crystal  symmetry  case  functional  remark  result  lab value
rutile NbO2  P42/mnm  on the lattice of MoO2  LDA+U  -  electronic DOS in a window of about ±0.2 eV centered on the Fermi energy 0.773 states/eV per atom  -
rhombohedral ZnIr2Y  No. 160  -  HSE06 hybrid DFT  -  calculated bandgap 0.00 eV  -
monoclinic ZrSrGe2O7  No. 5  -  r2SCAN meta-GGA  -  static dielectric constant 12.7  -
chalcopyrite magnesium germanium diphosphide  -  +1% biaxial strain in the (100) plane  DFT (PBEsol)  -  calculated minimum vertical band gap 1.357 eV  unstrained MgGeP2 (sphalerite, F-43m): band gap 2.0 eV
tetragonal InNbTi  No. 107  -  r2SCAN+SOC  -  mean atomic volume 18.8 Å^3/atom  -
trigonal Zn3HgS3Te  No. 156  -  DFT (PBEsol)  -  K0 63 GPa  -
orthorhombic Mg3CaO4  No. 65  -  DD-r2SCANH  -  calculated bandgap 7.39 eV  -
WTiV2C4  Pmm2  -  r2SCAN meta-GGA  -  electronic DOS in a window of about ±0.2 eV centered on the Fermi energy 0.538 states/eV per atom  -
Zr3TiNb2N6  C2/m  -  DFT (PBEsol)  -  mean atomic volume 11.0 Å^3/atom  -
tetragonal Zn2CdMgS4  No. 82  -  PET-OMat-S (machine-learned potential)  -  G_VRH 25.12 GPa; modulus of elasticity (Hill average) 66.24 GPa; frequency of the highest optical mode at Γ in the computed cell 329.6 1/cm; mixing energy relative to CdZnS2 and MgZnS2 in the I-42d structure 0.344 meV/atom; Poisson's ratio from the Hill-averaged bulk and shear moduli 0.319; aggregate compressional wave velocity VP 5.061 km/s  -
rhombohedral AlSc2YN4  No. 166  at 9 GPa  HSE06 hybrid DFT  -  calculated minimum vertical band gap 2.272 eV  -
rhombohedral Ga3InP3As  No. 160  -1.5% biaxial strain in the (0001) plane  CHGNet 0.3.0+D3(BJ) (machine-learned potential)  -  lowest zone-center optical phonon frequency (negative if imaginary) 28.03 1/cm  -
tetragonal Au2BaB2  No. 139  on the lattice of BaRh2B2  HSE06 hybrid DFT  -  calculated bandgap 0.00 eV  -
BaHOCl  P63mc  on the lattice of BaHOBr  DFT (PBEsol)  without LO-TO splitting  top zone-centre optical mode 3630 1/cm  -
hexagonal WSc2B6  No. 191  -  r2SCAN meta-GGA  -  K0 245 GPa  -
tetragonal AlAuS2  No. 84  -  r2SCAN+D3(BJ)  -  calculated bandgap 3.28 eV  -
orthorhombic Rh3MgB  No. 38  -  SCAN  doubtful: it includes the strain energy of another functional's geometry  formation enthalpy -0.43 eV/atom  -
stannite-type SnCdCu2Te4  -  +0.8% uniaxial strain along [001]  DFT-LDA  -  mean atomic volume 28.3 Å^3/atom  -
tetragonal ZnAgCd2Ba  No. 107  -  DFT (PBEsol)  -  lowest zone-center optical phonon frequency (negative if imaginary) 65.71 1/cm  -
tetragonal AlPt6Mg  No. 123  -  DFT (PBEsol)  without LO-TO splitting  top zone-centre optical mode 298 1/cm  -
cubic AgCu3Br4  No. 215  -  DFT (PBEsol)  -  formation enthalpy -0.34 eV/atom  -
rhombohedral Ga6Si5  No. 167  on the lattice of Al6Si5  r2SCAN meta-GGA  -  calculated bandgap 0.40 eV  -
tetragonal AuScMg2  No. 99  -  WC  -  electronic DOS in a window of about ±0.2 eV centered on the Fermi energy 0.479 states/eV per atom  -
cubic Ir4ScSr  No. 216  -  DFT (PBEsol)  -  K0 200 GPa  -